Simulation summary

gas-phase reaction cyclo[CH2CHCHCH2CHCHCHCH] → cyclo[CCCH2CHCHCH2CHCH] + H2
functional: ωB97M(2)//PBE0-D3(BJ)
remark: not checked against measurements
ΔH<sub>rxn</sub> at 298 K: 221.8 kJ mol⁻¹

the gas-phase abstraction BBr3 + SiH3 → BBr2 + SiH3Br
functional: PBE0-D3(BJ)//ωB97X-D3(BJ)
heat of reaction ΔH at 298 K: 29.7 kJ mol⁻¹

gas-phase reaction Si(CH3)3(N(CH3)2) → SiH(CH3)3 + CH3NCH2
functional: rev-vdW-DF2//PBE0-D3(BJ)
remark: not checked against measurements
ΔH<sub>rxn</sub> at 298 K: 136.6 kJ mol⁻¹

the gas-phase reaction Ir(cod)Cp → Ir(cod) + Cp, cod: 1,5-cyclooctadiene
functional: optB88-vdW//PBE0-D3(BJ)
remark: not checked against measurements
ΔH<sub>rxn</sub> at 298 K: 427.2 kJ mol⁻¹

gas-phase formation of Al(CH<sub>3</sub>O)(CH<sub>3</sub>)<sub>2</sub> and H<sub>2</sub> from AlH(CH<sub>3</sub>)<sub>2</sub> and CH<sub>3</sub>OH by protonolysis
functional: CCSD(T)//ωB97X-D3(BJ)
heat of reaction ΔH at 298 K: -133.9 kJ mol⁻¹

gas-phase reaction AlH(CH3)2 → Al(CH2)(CH3) + H2
functional: ωB97M(2)//PBE0-D3(BJ)
remark: not checked against measurements
ΔH<sub>rxn</sub> at 298 K: 274.7 kJ mol⁻¹

gas-phase reaction ZnCl(OEt) → ZnCl(OH) + C2H4
functional: CCSD(T)//PBE0-D3(BJ)
remark: not checked against measurements
heat of reaction at 298 K (ΔH, negative if exothermic): 48.9 kJ mol⁻¹

gas-phase reaction SnMe3(NHMe) → SnHMe3 + HN=CH2
functional: ωB97M(2)//PBE0-D3(BJ)
remark: not checked against measurements
heat of reaction at 298 K (ΔH, negative if exothermic): 104.7 kJ mol⁻¹

the gas-phase reaction Ir(Me-amd)(chd) + H2 → IrH(chd) + HMe-amd, Me-amd: N,N'-dimethylacetamidinato, chd: 1,3-cyclohexadiene
functional: CCSD(T)//PBE0-D3(BJ)
remark: not checked against measurements
heat of reaction at 298 K (ΔH, negative if exothermic): 148.6 kJ mol⁻¹

gas-phase ligand exchange between Ir(CH<sub>2</sub>CHCH<sub>2</sub>)(CO)<sub>3</sub> and Al(CH<sub>3</sub>)<sub>3</sub> to form Ir(CH<sub>3</sub>)(CO)<sub>3</sub> and Al(CH<sub>2</sub>CHCH<sub>2</sub>)(CH<sub>3</sub>)<sub>2</sub>
functional: ωB97M-V//ωB97X-D3(BJ)
remark: not checked against measurements
heat of reaction ΔH at 298 K: 47.2 kJ mol⁻¹
reaction Gibbs energy Δ<sub>r</sub>G at 100 °C and 1 bar: 36.5 kJ mol⁻¹
reaction Gibbs energy Δ<sub>r</sub>G at 200 °C and 1 bar: 33.2 kJ mol⁻¹
reaction Gibbs energy Δ<sub>r</sub>G at 300 °C and 1 bar: 29.8 kJ mol⁻¹
reaction Gibbs energy Δ<sub>r</sub>G at 400 °C and 1 bar: 26.4 kJ mol⁻¹

gas-phase reaction SiI3N(CH3)2 → SiI2N(CH3)2 + I
functional: ωB97M-V//PBE0-D3(BJ)
ΔH<sub>rxn</sub> at 298 K: 277.6 kJ mol⁻¹

gas-phase reaction Rh(hfac)(C2H4)2 + H2 → RhH(C2H4)2 + Hhfac, hfac: hexafluoroacetylacetonato
functional: r2SCAN-D4//PBE0-D3(BJ)
remark: not checked against measurements
heat of reaction at 298 K (ΔH, negative if exothermic): 158.0 kJ mol⁻¹

gas-phase reaction B(NEtMe)3 → BH(NEtMe)2 + MeN=CHMe
functional: r2SCAN-D4//PBE0-D3(BJ)
remark: not checked against measurements
heat of reaction at 298 K (ΔH, negative if exothermic): 137.2 kJ mol⁻¹

gas-phase reaction OCHCHCO → OCCHCO + H
functional: r2SCAN+rVV10//PBE0-D3(BJ)
remark: not checked against measurements
ΔH<sub>rxn</sub> at 298 K: 347.9 kJ mol⁻¹

the gas-phase reaction Si(CH3)3(N(C(CH3)(NCH3))(CH3)) → Si(CH2)(CH3)(N(C(CH3)(NCH3))(CH3)) + CH4
functional: rev-vdW-DF2//PBE0-D3(BJ)
remark: not checked against measurements
ΔH<sub>rxn</sub> at 298 K: 151.7 kJ mol⁻¹

TaCl<sub>5</sub> + SiH<sub>3</sub>N(CH<sub>3</sub>)<sub>2</sub> → Ta(N(CH<sub>3</sub>)<sub>2</sub>)Cl<sub>4</sub> + SiH<sub>3</sub>Cl (ligand exchange, gas phase)
functional: ωB97M-V//ωB97X-D3(BJ)
remark: not checked against measurements
heat of reaction ΔH at 298 K: -38.0 kJ mol⁻¹
reaction Gibbs energy Δ<sub>r</sub>G at 100 °C and 1 bar: -38.2 kJ mol⁻¹
reaction Gibbs energy Δ<sub>r</sub>G at 200 °C and 1 bar: -38.0 kJ mol⁻¹
reaction Gibbs energy Δ<sub>r</sub>G at 300 °C and 1 bar: -37.8 kJ mol⁻¹
reaction Gibbs energy Δ<sub>r</sub>G at 400 °C and 1 bar: -37.6 kJ mol⁻¹

gas-phase reaction Zr(OiPr)4 → Zr(OH)(OiPr)3 + propene
functional: ωB97M(2)//PBE0-D3(BJ)
remark: not checked against measurements; a structure keeps a stray imaginary mode
heat of reaction at 298 K (ΔH, negative if exothermic): 71.8 kJ mol⁻¹

reaction SiF<sub>4</sub>(g) + Si<sub>2</sub>H<sub>6</sub>(g) → SiH<sub>3</sub>SiF<sub>3</sub>(g) + SiH<sub>3</sub>F(g)
functional: ωB97M-V//ωB97X-D3(BJ)
remark: not checked against measurements
heat of reaction ΔH at 298 K: 26.7 kJ mol⁻¹
reaction Gibbs energy Δ<sub>r</sub>G at 100 °C and 1 bar: 19.4 kJ mol⁻¹
reaction Gibbs energy Δ<sub>r</sub>G at 200 °C and 1 bar: 18.0 kJ mol⁻¹
reaction Gibbs energy Δ<sub>r</sub>G at 300 °C and 1 bar: 16.6 kJ mol⁻¹
reaction Gibbs energy Δ<sub>r</sub>G at 400 °C and 1 bar: 15.3 kJ mol⁻¹

gas-phase reaction Al(dmap)(CH3)2 → Al(CH3N(CH3)CH2CH(CH2)O)(CH3) + CH4, dmap: 1-dimethylamino-2-propoxide
functional: CCSD(T)//PBE0-D3(BJ)
remark: not checked against measurements
ΔH<sub>rxn</sub> at 298 K: 115.6 kJ mol⁻¹

gas-phase reaction Si(CH3)3(NHSi(CH3)3) + HOSiH2OSiH2OH → Si(CH3)3(OSiH2OSiH2OH) + Si(CH3)3(NH2), second reactant: a molecular model of a pair of neighbouring silanols; surface modeled: silica
functional: ωB97M-V//ωB97X-D3(BJ)
remark: not checked against measurements
heat of reaction ΔH at 298 K: -56.6 kJ mol⁻¹
reaction Gibbs energy Δ<sub>r</sub>G at 100 °C and 1 bar: -56.8 kJ mol⁻¹
reaction Gibbs energy Δ<sub>r</sub>G at 200 °C and 1 bar: -56.8 kJ mol⁻¹
reaction Gibbs energy Δ<sub>r</sub>G at 300 °C and 1 bar: -56.8 kJ mol⁻¹
reaction Gibbs energy Δ<sub>r</sub>G at 400 °C and 1 bar: -56.7 kJ mol⁻¹

gas-phase ligand exchange between Ta(CH<sub>3</sub>)<sub>3</sub>Cl<sub>2</sub> and AlH<sub>3</sub> to form TaH(CH<sub>3</sub>)<sub>2</sub>Cl<sub>2</sub> and AlH<sub>2</sub>(CH<sub>3</sub>)
functional: ωB97M-V//ωB97X-D3(BJ)
remark: not checked against measurements
heat of reaction ΔH at 298 K: -7.8 kJ mol⁻¹
reaction Gibbs energy Δ<sub>r</sub>G at 100 °C and 1 bar: -20.0 kJ mol⁻¹
reaction Gibbs energy Δ<sub>r</sub>G at 200 °C and 1 bar: -23.3 kJ mol⁻¹
reaction Gibbs energy Δ<sub>r</sub>G at 300 °C and 1 bar: -26.5 kJ mol⁻¹
reaction Gibbs energy Δ<sub>r</sub>G at 400 °C and 1 bar: -29.7 kJ mol⁻¹

gas-phase reaction SiCl3(CH2CH2CH3) + Si(O)(OSiH3)3 → SiCl3(CH2CHCH3) + Si(OH)(OSiH3)3, second reactant: a molecular model of a non-bridging oxygen, which is an Si-O radical; surface modeled: silica
functional: r2SCAN-D4//ωB97X-D3(BJ)
remark: not checked against measurements
heat of reaction ΔH at 298 K: -110.5 kJ mol⁻¹

reaction TiCl<sub>4</sub>(g) + Si<sub>2</sub>Cl<sub>6</sub>(g) → Ti(SiCl<sub>3</sub>)Cl<sub>3</sub>(g) + SiCl<sub>4</sub>(g)
functional: ωB97M-V//ωB97X-D3(BJ)
remark: not checked against measurements
heat of reaction ΔH at 298 K: 50.9 kJ mol⁻¹
reaction Gibbs energy Δ<sub>r</sub>G at 100 °C and 1 bar: 49.3 kJ mol⁻¹
reaction Gibbs energy Δ<sub>r</sub>G at 200 °C and 1 bar: 49.4 kJ mol⁻¹
reaction Gibbs energy Δ<sub>r</sub>G at 300 °C and 1 bar: 49.6 kJ mol⁻¹
reaction Gibbs energy Δ<sub>r</sub>G at 400 °C and 1 bar: 49.8 kJ mol⁻¹

gas-phase reaction Nb((CH3)3CN)(N(CH3)2)3 → Nb((CH3)3CN)(N(CH3)2)2 + N(CH3)2
functional: rev-vdW-DF2//PBE0-D3(BJ)
remark: not checked against measurements
ΔH<sub>rxn</sub> at 298 K: 343.0 kJ mol⁻¹